Calculated properties

crystal & symmetry & system & theory & result \\
\hline
PbSrTiSnO6 & P4/mmm & on the lattice of PbSrHfSnO6 & PBE & theoretical band gap 0.8 eV \\
Pt$_{3}$SeS$_{5}$ & - & two-dimensional crystal, biaxial strain ε$_{∥}$ = +1.5% & PBEsol & theoretical smallest direct gap 1.729 eV \\